r²SCAN+rVV10 run on Bi3O3S [R-3] finished: elongation of the equilibrium crystal habit = 1.19, flatness of the crystal's equilibrium form = 1, percentage of total facet area from the dominant form in the equilibrium morphology = 34 %, average surface energy γ_avg of the Wulff particle = 0.381 J m⁻², nanoparticle formation energy (size 5 nm) = -0.919 eV/atom, particle sphericity from the Wulff construction = 0.93
r²SCAN+rVV10 run on Ta2V3Ge [P63/mmc] finished: elongation of the equilibrium crystal habit = 1.13, flatness of the crystal's equilibrium form = 1, percentage of total facet area from the dominant form in the equilibrium morphology = 29 %, average surface energy γ_avg of the Wulff particle = 2.881 J m⁻², nanoparticle formation energy (size 5 nm) = 0.028 eV/atom, particle sphericity from the Wulff construction = 0.98
r²SCAN+rVV10 run on KSrTa2O6 [P4/mmm] finished: elongation of the equilibrium crystal habit = 1.08, flatness of the crystal's equilibrium form = 1, percentage of total facet area from the dominant form in the equilibrium morphology = 45 %, average surface energy γ_avg of the Wulff particle = 1.516 J m⁻², nanoparticle formation energy (size 5 nm) = -2.976 eV/atom, particle sphericity from the Wulff construction = 0.92
DFT (r2SCAN) run on Ti5NbO12 [C2/m] finished: elongation of the equilibrium crystal habit = 1.77, flatness of the crystal's equilibrium form = 1.142, percentage of total facet area from the dominant form in the equilibrium morphology = 42 %, average surface energy γ_avg of the Wulff particle = 0.80 J m⁻², nanoparticle formation energy (size 5 nm) = -3.150 eV/atom, particle sphericity from the Wulff construction = 0.81
r²SCAN+rVV10 run on La4Mg3Ni2 [P2/m] finished: elongation of the equilibrium crystal habit = 1.09, flatness of the crystal's equilibrium form = 1.083, percentage of total facet area from the dominant form in the equilibrium morphology = 22 %, average surface energy γ_avg of the Wulff particle = 0.92 J m⁻², nanoparticle formation energy (size 5 nm) = 0.010 eV/atom, particle sphericity from the Wulff construction = 0.94
r²SCAN+rVV10 run on AlTe [P63/mmc] finished: elongation of the equilibrium crystal habit = 1, flatness of the crystal's equilibrium form = 5.23, percentage of total facet area from the dominant form in the equilibrium morphology = 70 %, average surface energy γ_avg of the Wulff particle = 0.27 J m⁻², nanoparticle formation energy (size 5 nm) = -0.338 eV/atom
DFT (r2SCAN) run on SrGa2 [P6/mmm] finished: elongation of the equilibrium crystal habit = 1, flatness of the crystal's equilibrium form = 1.05, average surface energy γ_avg of the Wulff particle = 0.85 J m⁻², nanoparticle formation energy (size 5 nm) = -0.424 eV/atom, particle sphericity from the Wulff construction = 0.92, {0001} Wulff area fraction = 3.5 %
r²SCAN+rVV10 run on Ca2Pt2In [C2/c] finished: elongation of the equilibrium crystal habit = 1.12, flatness of the crystal's equilibrium form = 1.008, percentage of total facet area from the dominant form in the equilibrium morphology = 17 %, average surface energy γ_avg of the Wulff particle = 1.16 J m⁻², nanoparticle formation energy (size 5 nm) = -0.764 eV/atom, particle sphericity from the Wulff construction = 0.96